Simulation summary

Within SG4, the (1 1 0) Pt4Au5 surface in I4/mmm (d_slab = 6.0 Å) is found to have a density of electronic states g(E) within roughly 0.2 eV on either side of the Fermi level of 0.932 states/eV per atom.
Within r2SCAN, In2Se in Cmcm is found to have an a-axis length of 4.122 angstrom, a cell parameter along the b axis of 12.82 angstrom, a cell parameter along the c axis of 6.093 angstrom, a density of 6.366 g/cm³, a mean nearest-neighbour distance of 2.885 angstrom and a minimum atomic pair distance r_min of 2.870 angstrom. As measured, In2Se (phase not stated) has a density of 6.17 g/cm³.
BaVO2H in Pmmm was studied in HSEsol, where its highest spin moment of any atom equals 1.568 μB.
A sheet of Mg2Al2Se5 in P-3m1 (2L) was studied in PBEsol, where its calculated Eg equals 1.28 eV.
A sheet of VSn2Se6 in C2/m (2L) was studied in r2SCAN+D3(BJ), where its net magnetization equals 0.11 μB/atom.
SrMoF6 in Fm-3m was studied in MACE-MPA-0 (machine-learned potential) (remark: without LO-TO splitting), where its top zone-centre optical mode equals 587 cm^-1.
Within HSE06, a neutral Ni-on-Ir antisite defect (8-fold site) in Ir2RhNiAl4 in P4mm (32 atoms per supercell, pure elements as reference) (remark: doubtful: it includes the strain energy of another functional's geometry) is found to have an E_form of 1.22 eV.
Ni2SbTe3 in P-3m1 was studied in HSE06, where its density of electronic states g(E) within roughly 0.4 eV on either side of the Fermi level equals 0.405 states/eV per atom.
the (11-20) HgAs2 surface in P-3m1 (d_slab = 7.4 Å) was studied in PBEsol, where its EA equals 4.03 eV.
A (100) film of NiSiSe (approximately 8 Å thick) was studied in PBEsol, where its valence band maximum below the vacuum level equals 4.73 eV.
A Cu-on-Zn substitution in LiNbO3-type ZnGeO3 in R3c (substitution level 1/8) was studied in r2SCAN, where its net spin magnetisation per cell equals 1 μB and its highest spin moment of any atom equals 0.662 μB.
Within PBEsol, the (11-20) Ag4Al3 surface in R-3m (d_slab = 4.3 Å) is found to have a density of electronic states g(E) within roughly 0.2 eV on either side of the Fermi level of 0.413 states/eV per atom.
A Br-on-B substitution (next to 2 C) in rhombohedral B13C2 (substitution level 1/26) was studied in PBEsol, where its energy of substitution equals 4.84 eV.
the (1 1 0) MgPtPdGe surface in F-43m (d_slab = 8.8 Å) was studied in PBEsol, where its density of electronic states g(E) within roughly 0.2 eV on either side of the Fermi level equals 0.481 states/eV per atom.
Within r2SCAN-L, Sr2Zn3 in Cmce is found to have a density of electronic states g(E) within roughly 0.2 eV on either side of the Fermi level of 0.628 states/eV per atom.
Within HSE06, the (100) surface of SnGe7C2 in I-4m2 (5.6 Å film) is found to have a calculated Eg of 0.00 eV.
Within MACE-MPA-0 (machine-learned potential), an In-on-Hg substitution (site 5 of 5) in Hg5Zn2Se2Te5 in Cm (substitution level 1/15) is found to have an energy of substitution of -0.08 eV.
Within PET-OMat-S (machine-learned potential), Co4AgSe8 in F-43m is found to have a formation energy of -0.25 eV atom⁻¹.
A neutral native Te interstitial in SrCuTeO6 in P312 (27 atoms/cell) was studied in r2SCAN, where its density of electronic states g(E) within roughly 0.4 eV on either side of the Fermi level equals 0.074 states/eV per atom, its spin polarization P close to the Fermi level equals -98.30 %, its net spin magnetisation per cell equals 3 μB and its highest spin moment of any atom equals 0.714 μB.
Within r2SCAN, the (1 0 0) LaIr2In2 surface in I4/mmm (d_slab = 8.6 Å) is found to have a density of electronic states g(E) within roughly 0.2 eV on either side of the Fermi level of 0.608 states/eV per atom.
A neutral Nb-site vacancy (site 5 of 6) in Nb10Ga3Sn3 in P1 (32 atoms per supercell, pure elements as reference) was studied in r2SCAN+SOC (remark: doubtful: it includes the strain energy of another functional's geometry), where its E_form equals 1.84 eV.
Within HISS+SOC, the (1 0 0) MgAuZn2 surface in I4/mmm (d_slab = 6.0 Å) is found to have a work function of 4.16 eV.
A (110) film of WIr (roughly 8 Å in thickness, a {100} face of the cubic parent, outermost iridium substituted with cobalt) was studied in PBEsol, where its mean nearest-neighbour distance equals 2.553 angstrom, its distance between the outermost atomic planes equals 5.473 angstrom and its nearest-neighbour separation between a substitutional atom and the host film equals 2.539 angstrom.
A W-on-Ti substitution (site 3 of 3) in Ti5Pd in Cmmm (2.22% W doping) was studied in r2SCAN, where its density of electronic states g(E) within roughly 0.4 eV on either side of the Fermi level equals 1.288 states/eV per atom.
the (1 0 1) PrCo2B2 surface in I4/mmm (d_slab = 13.2 Å) was studied in PBEsol, where its mean nearest-neighbour distance equals 2.125 angstrom, its vertical distance between the film's topmost and bottommost nuclei equals 11.99 angstrom and its minimum atomic pair distance r_min equals 1.883 angstrom.
A W-on-Hf substitution (next to 6 C) in HfZrCN in P3m1 (substitution level 1/8) was studied in HSE06, where its density of electronic states g(E) within roughly 0.4 eV on either side of the Fermi level equals 0.237 states/eV per atom.
Within PBEsol, Sc6GeTe5 in C2/m is found to have a formation energy of -1.18 eV atom⁻¹.
Within HSE06, the (1 0 0) La2Ru2Al surface in Immm (d_slab = 8.0 Å) is found to have a calculated Eg of 0.00 eV.
Within TM, Mo2GaC MAX phase in P63/mmc is found to have a density of electronic states g(E) within roughly 0.4 eV on either side of the Fermi level of 0.595 states/eV per atom.
Within r2SCAN, HfZr5Al2N2 in Amm2 is found to have a K0 of 148 GPa.
Within r2SCAN+SOC, Ga5AlSn in P4/mmm is found to have a density of electronic states g(E) within roughly 0.4 eV on either side of the Fermi level of 0.362 states/eV per atom.
the (1 0 0) BaCdBiF surface in P4/nmm (d_slab = 9.3 Å) was studied in SevenNet-l3i5+D3(BJ) (machine-learned potential), where its γ_surf equals 0.51 J/m2.